Calculated properties

Pb₃HfF₁₀ (No. 47) | HSE06@PBE | calculated band gap 4.6 eV